{"formula": "InCu7O4", "sg": "C2/m", "case": "-0.5% uniaxial strain along [001]", "xc": "r²SCAN", "calculated band gap Eg [eV]": 0.67}
{"formula": "Cu3AgBr4", "sg": "P-43m, No. 215", "case": "biaxially strained by -2% in the (001) plane", "xc": "GGA-PBE", "calculated band gap Eg [eV]": 0.38}